First-principles data

Compound; Space group; Method; Remark; Highest phonon wavenumber at q = 0 (without LO–TO splitting) [cm^-1]
Mo1 Si4 Ti2 Zr1; Pmmm; PET-OMat-S (machine-learned potential); without LO-TO splitting; 404